Simulation summary

Zr3O4Te2 [P4/nmm] was studied in r2SCAN+rVV10, where its magnetic moment equals 0.00 μ_B/atom. Within r²SCAN, CoFe2VO6 [R3] is found to have a magnetic moment of 0.20 μ_B/atom. ScCo2B [Fm-3m] was studied in PBE, where its magnetic moment equals 0.00 μ_B/atom. Within r²SCAN, HKO₆Ru₂ [Cc, no. 9] is found to have a magnetic moment of 0.00 μ_B/atom. Within r2SCAN+rVV10, Ag₃BrI₂ [P-3m1, no. 164] is found to have a magnetic moment of 0.00 μ_B/atom. CoF₆K₂Na [Fm-3m, no. 225] was studied in r2SCAN+rVV10, where its magnetic moment equals 0.00 μ_B/atom. Ca₄Gd₂Mg₃ [I4/mmm, no. 139] was studied in PBE, where its magnetic moment equals 0.00 μ_B/atom. Within r²SCAN, MgNbSnTi [Ama2, no. 40] is found to have a magnetic moment of 0.00 μ_B/atom. H₄Mo₃V [P6₃/mmc, no. 194] was studied in r²SCAN, where its magnetic moment equals 0.00 μ_B/atom. Within LDA, ordered BiI₁.₅Cl₁.₅ [Fdd2, no. 43] is found to have a magnetic moment of 0.00 μ_B/atom. Ni₃SmZn₂ [P6/mmm, no. 191] was studied in PBE (remark: 4f moments left out), where its magnetic moment equals 0.00 μ_B/atom. Within r2SCAN+rVV10, InPb₂Se₄Tl [Cmcm, no. 63] is found to have a magnetic moment of 0.00 μ_B/atom. Lu3O3ClF2 [P-3m1] was studied in PBE, where its magnetic moment equals 0.00 μ_B/atom. Ti2OsPd [Fm-3m] was studied in PBE, where its magnetic moment equals 0.00 μ_B/atom. Within r2SCAN+rVV10, Sc7NI12 [R-3] is found to have a magnetic moment of 0.00 μ_B/atom. HfN₄W₂ [Pnnm, no. 58] was studied in r²SCAN, where its magnetic moment equals 0.00 μ_B/atom.